the gas-phase reaction Li(OEt) → LiH + MeCHO was studied in ωB97M(2)//PBE0-D3(BJ) (remark: not checked against measurements; the saddle lies below the separated products), where its enthalpy of activation, ΔH‡, at T = 298 K for one step equals 135.1 kJ/mol.